First-principles data

Q: What does PBEsol give for strontium diphosphate (space group C2/m, #12) (+1.12% shear strain between [001] and [010])?
A: The strain energy is 0.186 meV/atom and the shear stress is 0.364 GPa.

Q: What does PET-MAD-S 1.6+D3(BJ) (machine-learned potential) give for Al2In3N5 (space group Imm2, #44)?
A: The ΔE_f is -0.7 eV atom⁻¹.

Task: estimate the SevenNet-l3i5 (machine-learned potential) result for double perovskite Ba2NaO6I.
Answer: cell volume per atom 15 Å3/atom

Task: estimate the PBEsol result for NbK2O3F (space group I4mm, #107).
Answer: ΔE_f -2.6 eV atom⁻¹

Q: What does PBEsol0 give for In7P6As (space group R3m, #160)?
A: The theoretical bandgap energy is 1.6 eV.

Q: What does AM05 give for AlNb2C (space group R-3m, #166)?
A: The cell volume per atom is 15 Å3/atom.

Q: What does HISS+SOC give for Na2Ca2SbBi (space group P4mm, #99)?
A: The lowest zone-center optical phonon frequency (negative if imaginary) is -47.92 1/cm.

Q: What does PET-OMat-S (machine-learned potential) give for InCu2Sb2 (space group P-3m1, #164) (remark: doubtful: it relaxed to a cell whose proportions differ from the given one's by over 8%)?
A: The cell volume per atom is 23 Å3/atom.